Computed values

DFT (LDA) predicts that PtRhCuAl3 [I4/mmm] has an energy of formation of -0.76 eV per atom.

DFT-r2SCAN predicts that ScPdNiGa [F-43m] has an energy of formation of -0.70 eV per atom.

PET-OMAD-S (machine-learned potential) predicts that Li2BaP2 [I4/mmm] has an energy of formation of -0.88 eV per atom.

DFT-HSE06 predicts that Sn2S3Se [Pm] (remark: doubtful: it includes the strain energy of another functional's geometry) has an energy of formation of -0.41 eV per atom.

rVV10 predicts that Pt5Se6Te4 [P3m1] has an energy of formation of -0.34 eV per atom.

DFT-HSE06 predicts that WIrCu [P4/nmm] (remark: doubtful: it includes the strain energy of another functional's geometry) has an energy of formation of -0.01 eV per atom.

PET-OMat-S (machine-learned potential) predicts that AuPd2Sn [P3m1] has an energy of formation of -0.03 eV per atom.

r2SCAN+D4 gives Cd3ZnTe4 [R3m] (remark: doubtful: it includes the strain energy of another functional's geometry) an energy of formation of -0.53 eV per atom.

DFT (LDA) gives Cd2Pb2SSe3 [P3m1] (remark: doubtful: it includes the strain energy of another functional's geometry) an energy of formation of -0.39 eV per atom.

DFT-HSE06 predicts that Y4CNS2 [P2/m] has an energy of formation of -1.79 eV per atom.

optB88-vdW predicts that Ta2Rh2In [I4/mmm] (remark: doubtful: it includes the strain energy of another functional's geometry) has an energy of formation of -0.39 eV per atom.

DFT (LDA) gives Sr2ZnGa3 [Cm] (remark: doubtful: it includes the strain energy of another functional's geometry) an energy of formation of -0.47 eV per atom.